Computed values

Cu$_{2}$Nb$_{3}$ (space group I4/mmm) by HSE06 -> density of states within about 0.2 eV of the Fermi level 0.481 states/eV per atom
Rh$_{5}$Ta (space group P-62m) by r²SCAN -> density of states within about 0.2 eV of the Fermi level 1.174 states/eV per atom, Drude plasma energy (mean over directions) 4.405 eV, Drude plasma energy (in the basal plane) 4.039 eV, Drude plasma energy (along c) 5.058 eV, resistivity times mean free path, ρλ (mean over directions) 8.294 10⁻¹⁶ Ω m², resistivity times mean free path, ρλ (in the basal plane) 10.58 10⁻¹⁶ Ω m²
Pt$_{2}$MgSi (space group I4/mmm), at the lattice parameters of MgPt$_{2}$Ga by HSE06 -> density of states within about 0.2 eV of the Fermi level 0.591 states/eV per atom, mean Fermi velocity 4.757 10⁵ m/s
AuSn2 (space group R-3m), +2.25% shear strain between [11-20] and [0001] by rVV10 -> density of states within about 0.2 eV of the Fermi level 0.503 states/eV per atom, mean Fermi velocity 9.381 10⁵ m/s
ruthenium, ε = +3% along [11-20], all other strain components zero by r²SCAN -> density of states within about 0.2 eV of the Fermi level 0.806 states/eV per atom, mean Fermi velocity 6.505 10⁵ m/s, energy relative to the unstrained cell 21.07 meV/atom, uniaxial stress, positive in tension 15.91 GPa
MnCoTe (space group F-43m) by LDA -> density of states within about 0.2 eV of the Fermi level 0.468 states/eV per atom, mean Fermi velocity 4.108 10⁵ m/s, spin polarisation near the Fermi level 99.99 %, largest spin moment on one atom 3.337 μB
InRhMn$_{2}$ (space group F-43m), at the lattice parameters of Mn$_{2}$CoIn by r2SCAN+rVV10 -> density of states within about 0.2 eV of the Fermi level 0.225 states/eV per atom, mean Fermi velocity 7.669 10⁵ m/s, spin polarisation near the Fermi level 71.55 %, largest spin moment on one atom 3.944 μB
SrAuCuSi2 (space group I-4m2), +1.6% uniaxial strain along [001], other dimensions held by r²SCAN -> density of states within about 0.2 eV of the Fermi level 0.298 states/eV per atom, energy relative to the unstrained cell 2.452 meV/atom, uniaxial stress, positive in tension 2.638 GPa
MnFe2Si (space group Fm-3m), -0.75% uniaxial strain along [001] by LDA -> density of states within about 0.2 eV of the Fermi level 1.026 states/eV per atom, mean Fermi velocity 1.316 10⁵ m/s, spin polarisation near the Fermi level 95.24 %, largest spin moment on one atom 2.271 μB
W$_{5}$NbTa$_{2}$ (space group P-4m2) by BEEF-vdW -> density of states within about 0.2 eV of the Fermi level 0.517 states/eV per atom
ZrWSi (space group Ima2) by WC -> density of states within about 0.2 eV of the Fermi level 0.559 states/eV per atom
ZnCuSb (space group Cmcm) by LDA (remark: doubtful) -> density of states within about 0.2 eV of the Fermi level 0.282 states/eV per atom